DFT results

Formula  Symmetry  System  Functional  Remark  Result
AuCu2Sn3  P-3m1  (10-10) surface, 7.3 Å film  HSE  -  electron work function 4.2 eV
Ta5Cu  C2/m  -  r²SCAN  -  atomic volume 17 A^3/atom
orpiment (arsenious sulfide)  P21/c, #14  Te substituting for S (Te(S)) (site 1 of 3), 1 in 24  rVV10  doubtful: the cell isn't fully relaxed  substitutional energy 0.5 eV
SbVO4  P21/c  (001) surface, 7.7 Å film  WC  not the ground state; doubtful: it includes the strain energy of another functional's geometry  γ_surf 0.2 J/m²